Calculated properties

intermetallic Ta2Mo (Fmmm) by GGA-PBEsol -> density of states N(E) averaged over approximately E_F ± 0.2 eV 0.862 states/eV per atom, average electron speed at the Fermi level 5.871 10⁵ m/s, polycrystalline shear modulus in the Voigt-Reuss-Hill approximation 72.14 GPa, isotropic Young's modulus in the Voigt–Reuss–Hill (VRH) scheme 195.8 GPa, direction-averaged ω_p 7.908 eV, direction-averaged resistivity scaling figure of merit (ρ_0λ) 5.642 10⁻¹⁶ Ω m²
FeCoPdNi (Pmmm) by r²SCAN -> density of states N(E) averaged over approximately E_F ± 0.2 eV 0.441 states/eV per atom, average electron speed at the Fermi level 4.819 10⁵ m/s, DOS spin polarization near E_F -37.27 %, highest spin magnetic moment among all atomic sites 3.109 Bohr magnetons
intermetallic AgNi2Al (F-43m), external pressure of 12 GPa by LDA -> density of states N(E) averaged over approximately E_F ± 0.2 eV 0.519 states/eV per atom, average electron speed at the Fermi level 6.093 10⁵ m/s
NiCu2Zn (P4/mmm), -3% uniaxial strain along [001] by GGA-PBE -> density of states N(E) averaged over approximately E_F ± 0.2 eV 0.292 states/eV per atom, average electron speed at the Fermi level 6.360 10⁵ m/s, strain energy E_s 3.621 meV atom⁻¹, tension-positive uniaxial stress -3.031 GPa
intermetallic Ir2Ni (P-3m1) by vdW-DF-C09 -> density of states N(E) averaged over approximately E_F ± 0.2 eV 1.348 states/eV per atom, average electron speed at the Fermi level 3.833 10⁵ m/s
indium gold antimonide InAu2Sb3 (P3m1), external pressure of 1.5 GPa by r²SCAN -> density of states N(E) averaged over approximately E_F ± 0.2 eV 0.469 states/eV per atom
Sr2NiWS6 (Fm-3m) by GGA-PBE -> density of states N(E) averaged over approximately E_F ± 0.2 eV 0.442 states/eV per atom
Mn6AlGaC2 (Fm-3m), spins alternating (111) planes by GGA-PBE -> density of states N(E) averaged over approximately E_F ± 0.2 eV 0.776 states/eV per atom, highest spin magnetic moment among all atomic sites 1.612 Bohr magnetons, total energy relative to the ferromagnetically initialized calculation 2.72 meV per Mn atom
zirconium titanium nitride ZrTiN (Cmmm), uniaxial strain ε = -2% along [010] by GGA-PBE -> density of states N(E) averaged over approximately E_F ± 0.2 eV 0.524 states/eV per atom, strain energy E_s 6.078 meV atom⁻¹, tension-positive uniaxial stress -6.927 GPa
zirconium tantalum germanide ZrTaGe2 (Pmm2), external pressure of 2.5 GPa by GGA-PBEsol -> density of states N(E) averaged over approximately E_F ± 0.2 eV 0.471 states/eV per atom
MoNbSe3Te (P3m1) by rev-vdW-DF2 -> density of states N(E) averaged over approximately E_F ± 0.2 eV 0.660 states/eV per atom
BeCu2 (Fd-3m) by GGA-PBEsol -> density of states N(E) averaged over approximately E_F ± 0.2 eV 0.485 states/eV per atom
body-centered cubic silver by PW91 -> density of states N(E) averaged over approximately E_F ± 0.2 eV 0.281 states/eV per atom, average electron speed at the Fermi level 13.96 10⁵ m/s, elastic modulus C11 92.00 GPa, elastic modulus C12 100.6 GPa, elastic modulus C44 59.26 GPa
Sc2PCl3 (P4/mmm), in the unit cell of Sc2PBr3 by r²SCAN -> density of states N(E) averaged over approximately E_F ± 0.2 eV 0.302 states/eV per atom
cobalt indium phosphide Co2InP (P2_1) by GGA-PBEsol (remark: doubtful: the average over energy may be far from the value at the Fermi level itself, and can even change the other way) -> density of states N(E) averaged over approximately E_F ± 0.2 eV 0.432 states/eV per atom
GdAuIn (P-62m), +4.5% shear strain between [11-20] and [0001] by GGA-PBEsol (remark: doubtful) -> density of states N(E) averaged over approximately E_F ± 0.2 eV 0.508 states/eV per atom, DOS spin polarization near E_F -24.30 %
ordered NiGe0.25Si0.75 (Amm2), (001) in-plane biaxial strain of +1.5% by WC -> density of states N(E) averaged over approximately E_F ± 0.2 eV 0.303 states/eV per atom
hafnium tin sulfide HfSnS4 (C2/m), uniaxial strain ∥ [001]: -3.6%, transverse dimensions constant by LDA -> density of states N(E) averaged over approximately E_F ± 0.2 eV 0.085 states/eV per atom
GeSi3C3Sn (P3m1), external pressure of 1.5 GPa by LDA -> density of states N(E) averaged over approximately E_F ± 0.2 eV 0.224 states/eV per atom
intermetallic Ag3Cu2NiSn2 (Pmm2), (001) in-plane biaxial strain of -2.25% by r²SCAN -> density of states N(E) averaged over approximately E_F ± 0.2 eV 0.328 states/eV per atom, strain energy E_s 6.706 meV atom⁻¹, mean in-plane stress σ_∥ (positive = tensile) -2.691 GPa
ordered Sn0.25Ge0.75 (R3m), uniaxial strain ∥ [0001]: +2%, transverse dimensions constant by GGA-PBE -> density of states N(E) averaged over approximately E_F ± 0.2 eV 0.092 states/eV per atom, strain energy E_s 3.502 meV atom⁻¹, tension-positive uniaxial stress 2.043 GPa
tantalum niobium nitride Ta2NbN3 (P-6m2), uniaxial strain ε = +1.6% along [1-100] by GGA-PBE -> density of states N(E) averaged over approximately E_F ± 0.2 eV 0.054 states/eV per atom, strain energy E_s 4.615 meV atom⁻¹, tension-positive uniaxial stress 8.369 GPa
intermetallic Ni3Cu (Pmmm) by r²SCAN -> density of states N(E) averaged over approximately E_F ± 0.2 eV 1.067 states/eV per atom, average electron speed at the Fermi level 2.485 10⁵ m/s, DOS spin polarization near E_F -69.95 %, highest spin magnetic moment among all atomic sites 0.702 Bohr magnetons
ilmenite-type silver bismuthate by RPBE (remark: doubtful) -> density of states N(E) averaged over approximately E_F ± 0.2 eV 0.220 states/eV per atom